The etch step (*CH2)2(*O)SiF + H2O(g) → (*CH2)2SiF(OH) + *OH (H2O breaking the Si-O back bond; CH2 in place of two of the site's O neighbours) on α-cristobalite SiO₂ cut along the (101) plane and hydroxylated to 4.9 Q³ Si–OH groups per nm² (cell area 1.63 nm²) was studied in HSE06-D3(BJ)//r2SCAN+rVV10 with a ωB97M-V cluster correction (remark: not checked against measurements), where its energy of adsorption before reaction (negative = favourable) equals -0.65 eV and its product energy minus the sum of the isolated reactant energies equals 0.36 eV.
Within ωB97M-V//r2SCAN+rVV10, the reaction PH3(g) + Cl* → PH2* + HCl(g) (exchange with a surface group; the molecule's H atom bonds to the surface group's Cl atom, and the rest of the molecule stays on the surface) at a surface In atom on otherwise uncovered (110) surface of InSb (next to an H-covered Sb atom, in-plane cell area 1.80 nm²) (remark: not checked against measurements) is found to have a ΔE_ads before reaction (negative if bound) of -0.86 eV, a reaction energy after desorption of the gaseous product, relative to the separated reactants of 1.04 eV, a best-site reaction energy including product desorption, from separated reactants to separated products (best of the sites found) of 0.76 eV, a reaction energy from separated reactants to adsorbed products, before desorption of 0.57 eV and an E_des (product) of 0.47 eV.
Within rev-vdW-DF2//r2SCAN+rVV10, the etch step (*N)2(*NH)Si(SH) + HCl(g) → (*N)2(*NH)SiCl + H2S(g) (HCl replacing SH) on β-Si₃N₄(0001) surface with 6.0 NH₂ groups and 6.0 NH groups per nm² (cell area 1.50 nm²) (remark: not checked against measurements; a proton is already shared or passed in the adsorbed state) is found to have an energy of adsorption before reaction (negative = favourable) of -0.91 eV.
Within rev-vdW-DF2//r2SCAN+rVV10, the etch step (*Ge)(*GeH)2Ge• + SF4(g) → (*Ge)(*GeH)2GeF + SF3(g) (the dangling bond taking F from SF4) on (110)-oriented germanium in which every top surface atom carries one H atom (cell area 1.36 nm²) (remark: not checked against measurements) is found to have an energy of adsorption before reaction (negative = favourable) of -0.39 eV and a reaction energy from separated reactants to adsorbed products of -1.02 eV.
The etch step (*GeH)(*Si)2SiH + H2O2(g) → (*Si)2SiH(OH) + *GeH(OH) (H2O2 breaking the Si-Ge dimer bond) on Si0.5Ge0.5(100)-(2×1), with one H on each dimer atom (at the Si that starts bonded to H at 1.49, Si at 2.35, Si at 2.36 and Ge at 2.46 Å, whose 2.46 Å bond breaks, 1.22 nm² cell) was studied in RPBE//r2SCAN+rVV10 (remark: not checked against measurements; one random arrangement of the alloy), where its energy of adsorption before reaction (negative = favourable) equals 0.10 eV and its product energy minus the sum of the isolated reactant energies equals -3.83 eV.
The reaction InCH3(g) + NH2* → NH(InH(CH3))* (insertion in a surface bond) at a surface In atom on (0001) surface of InN, hydrogen-terminated away from the reaction site (H-covered to 0.75 monolayer, next to an H-covered In, 1.30 nm² periodic surface cell) was studied in r2SCAN+rVV10 (remark: not checked against measurements; the surface rearranged as it relaxed), where its ΔE_ads before reaction (negative if bound) equals -2.64 eV and its reaction energy with the separated reactants as the zero of energy, to the product equals -1.06 eV.
Within RPBE//r2SCAN+rVV10, the ligand transfer F* + TaCl5 → Cl* + TaFCl4, which hands Cl to a top Al atom (originally bonded to 3 O and 3 F) on fluorinated α-Al₂O₃(0001) with 15.3 F/nm² (1.37 nm² supercell) (remark: not checked against measurements) is found to have an adsorption energy of the reactant in the initial state, negative when bound of 0.37 eV and an E_rxn for the most stable form of the surface found, isolated reactants to isolated products of 0.98 eV.
The reaction Si-H* + SiH(NMe2)3 → Si-SiH(NMe2)2* + HNMe2 (ligand exchange on a hydrogen-ended surface) on (111)-oriented silicon with H termination (1 H per surface Si) (cell area 1.15 nm²) was studied in RPBE//r2SCAN+rVV10 (remark: not checked against measurements), where its pre-reaction adsorption energy (negative = energetically favorable) equals 0.45 eV, its ΔE from infinitely separated reactants to infinitely separated products equals 0.77 eV, its reaction energy from isolated reactants to adsorbed products (before desorption) equals 0.92 eV and its energy cost of releasing the product molecule from the surface into the gas phase equals -0.15 eV.